DFT results

r2SCAN+rVV10 with HSE06 band edges predicts that P-4m2 CdZnTe2(112) [zincblende (110)] on F-43m ZnTe(110) has a valence band lineup (CdZnTe2 measured from ZnTe) of 0.0293 eV and a conduction band lineup (CdZnTe2 measured from ZnTe) of -0.475 eV.